Compound  Symmetry  System  Method  Remark  Result
Si-N bond breaking by H2O (H₃PO₄-assisted, aqueous, Si3N4 cluster model Si(NH₂)₃-N(SiH₃)₂)  -  microsolvated by 3 extra waters, 1 mol/L etchant, associative route  PBE0-D3(BJ)/SMD//B3LYP-D4  this method missed its lab check  Gibbs energy change from the isolated reactants to the fourth transition state (silicon–oxygen bond formation) at 25 °C -12.5 kJ mol⁻¹; ΔG for forming the fourth intermediate, an adduct, from the isolated reactants at 25 °C -48.1 kJ mol⁻¹; G_rel of the 5th intermediate (adduct, T = 25 °C, referenced to separated reactants) -81.0 kJ mol⁻¹; ΔG_TS6 relative to the separated reactants, H-transfer step, 25 °C -48.6 kJ mol⁻¹; Gibbs free energy of intermediate 6 (adduct) relative to the separated reactants at 25 °C -51.2 kJ mol⁻¹; Gibbs free energy of the Si–N-cleavage TS7 relative to the free reactants at 25 °C -19.4 kJ mol⁻¹
H-terminated Si(110) except at the reaction site  -  reaction Si2H6(g) → SiH3* + SiH3* (dissociative adsorption) at two top atoms that face each other across a trough (bare Si and bare Si), surface supercell of 1.25 nm²  r²SCAN+rVV10  -  final-state Si–Si bond length for the shorter of the two newly formed bonds 2.34 angstrom; newly formed Si–Si bond length in the product (longer of two) 2.35 angstrom
Ga dangling bond (backed by three As) with Ge in place of the Ga near the interface of Al2O3 on In0.5Ga0.5As(110)  -  depth 0.8 Å in In₀.₅Ga₀.₅As, interface 2 = lower (110) In₀.₅Ga₀.₅As face meeting Al₂O₃  r²SCAN  one site in one model; one charge is only metastable; the same calculation in HSE06 missed its lab check  E(+2/+1) − E_V, with E_V of In₀.₅Ga₀.₅As -0.23 eV; E(+1/0) − E_V, with E_V of In₀.₅Ga₀.₅As -0.01 eV
Sn(CH₂)(CH₃)₃ + H₂O abstraction channel of the gas-phase Sn(CH₃)₄ + OH reaction  -  -  transition-state theory with Eckart tunneling on r²SCAN-D4//ωB97X-D3(BJ)  -  log10 rate constant (cm3 molecule-1 s-1, 100 °C, high-P limit) -9.3; log10 rate constant (cm3 molecule-1 s-1, 200 °C, high-P limit) -9.4; log10 rate constant (cm3 molecule-1 s-1, 300 °C, high-P limit) -9.7; log10 rate constant (cm3 molecule-1 s-1, 400 °C, high-P limit) -9.9
dissociation of adsorbed CH₃N(CH₃)CH₂CH₂ into CH₃N(CH₃)CHCH₂* and H* on Al-terminated Ni₂Al₃(101̄1)  -  -  harmonic transition-state theory on r²SCAN+rVV10//rev-vdW-DF2  the same calculation in rev-vdW-DF2 missed its lab check on barriers; the barrier may be too low, as DFT didn't follow the whole path  log10(k_1/s⁻¹), forward step, T = 200 °C 0.6; log10(k_1/s⁻¹), forward step, T = 300 °C 3.0; log10(k_1/s⁻¹), forward step, T = 400 °C 4.8; log10 k_b (s⁻¹ per site, unit coverages) at 300 °C 1.3
unsupported (101̄0) nanosheet of 6 cation layers taken from the wurtzite polymorph of GaN (P6_3mc)  -  1 Sc_Ga in a bare 2×1 cell of 33 Å², dopants in the first cation layer  r²SCAN on r²SCAN+rVV10 geometries  not checked against measurements  solution energy (taking up rock-salt ScN and giving off wurtzite GaN) 0.634 eV per Sc; ΔE_vac(doped) − ΔE_vac(undoped) with ΔE_vac taken as dopant-side face minus far face -1.73 eV
shorted FeCAP made of (001)-oriented Pca21 Hf₀.₅Zr₀.₅O₂ and (111)-oriented, nitrogen-terminated HfN electrodes  -  8 cation layers, ordered alloy, rock-salt HfN strained to match the film, abrupt interfaces, single domain, polarization referenced to cubic fluorite  r²SCAN+rVV10  not checked against measurements; the electrode is strained by up to 5.3%; an electrode reconstructed; sensitive to spin  electric displacement D at the film center 46.7 μC cm⁻²
unsupported 6-cation-layer slab model of the rutile (P42/mnm) TiO₂ (110) surface  -  2×1 cell, bare, doped with 1 N for O and 1 F for O per 38 Å² cell, dopants in the second cation layer  PBEsol on r²SCAN+rVV10 geometries  the same calculation in r2SCAN+rVV10 missed its lab check  segregation energy relative to dopants at the film center (negative when segregation is favored) 0.051 eV per N
SiH₂Cl₂/Ru(101̄0), clean surface  -  coverage 1.09 per nm², reacted: split into SiH (on Ru), H (on Ru) and 2 × Cl (on Ru), 1 Si-H and 2 Si-Cl bonds opened  r²SCAN+rVV10  this method missed its lab check; other products may be lower  energy of reactive adsorption from the gas phase, negative for exothermic adsorption -4.97 eV
PtCoO₂  R3̄m, No. 166  brittle cleavage parallel to the (0001) crystallographic plane, delafossite, cleaved across a 2.00 Å interlayer gap, exposing O on one face and Pt on the opposite face  r²SCAN  r2SCAN probably overstates the clean faces' magnetism  unrelaxed separation energy at an opening displacement of 1.05 Å 3.552 J/m²; unrelaxed separation energy at an opening displacement of 1.4 Å 4.115 J/m²; unrelaxed separation energy at an opening displacement of 1.9 Å 4.482 J/m²; unrelaxed separation energy at an opening displacement of 2.6 Å 4.747 J/m²; unrelaxed separation energy at an opening displacement of 3.6 Å 4.834 J/m²
α-cristobalite SiO₂(101) with a single-silanol density of 4.9 nm⁻²  -  reaction In-O-H* + AlMe3 → In-O-AlMe2* + CH4 (next cycle's ligand exchange; following O-H* + InMe3 → O-InMe2* + CH4 and then O-InMe2* + H2O → O-InMe(OH)* + CH4 and then O-InMe(OH)* + H2O → O-In(OH)2* + CH4; the grafted In is bonded to one O and one OH of the surface), simulation cell of area 1.63 nm²  r²SCAN+rVV10  the starting surface has a lower form  new Al-O bond length in the product 1.74 angstrom
diffusion of the pair of substitutional P and a vacancy on Si sites in bulk C11b MoSi2  -  -  GGA-PBEsol  not checked against measurements  migration energy 0.82 eV
Ta(CH₃)₃Cl₂ on CH₃-covered, Si-terminated TaSi₂(101̄2) (CH₃ coverage 6.5 nm⁻²)  -  A = 1.53 nm²  rev-vdW-DF2  this method missed its lab check on clean surfaces; the surface itself rearranges; it binds differently on the clean surface  change in E_ads with respect to the pristine surface (positive = less strongly bound) 0.78 eV
hydroxylated monoclinic HfO2(-111), with 2.3 terminal OH and 2.3 bridging OH per nm²  -  band of the symmetric C-H stretch of CH3 bonded to Al (one mode per cell) at the reacting site after the step O-H* + AlMe3 → O-AlMe2* + CH4, 1.3 nm² cell  GGA-PBEsol  the product may have lower forms  average length of the bonds undergoing the stretching vibration 1.105 angstrom
amorphous 3:1:1 indium-gallium-zinc oxide  -  O atom (bonded to 1 In, 1 Ga and 1 Zn; 2.67 Å from the defect) at an O vacancy (charge +2; the missing O was bonded to 2 In and 2 Zn; nearest metals In at 2.0 Å, In at 2.2 Å, Zn at 2.6 Å, Zn at 2.9 Å and Zn at 3.1 Å)  HSE06 on r²SCAN geometries  such values missed their lab check; a learned potential made the glass; includes a lasting rearrangement of the glass  C_Q (e²qQ/h) of ¹⁷O 6.06 MHz
NbSi₂  P6₂22, No. 180  unsupported (0001) film with a thickness of 1.76 nm, made, 8 atomic layers thick, [112̄0] transport at 300 K, states projected onto atom-centered spheres  r²SCAN  -  ballistic conductance projected onto layer 1 from the top (Nb + Si), normalized to the total 23.0 %; ballistic conductance projected onto layer 2 from the top (Nb + Si), normalized to the total 12.5 %; ballistic conductance projected onto layer 3 from the top (Nb + Si), normalized to the total 8.3 %; ballistic conductance projected onto layer 4 from the top (Nb + Si), normalized to the total 6.1 %; ballistic conductance projected onto layer 5 from the top (Nb + Si), normalized to the total 7.3 %; ballistic conductance projected onto layer 6 from the top (Nb + Si), normalized to the total 7.0 %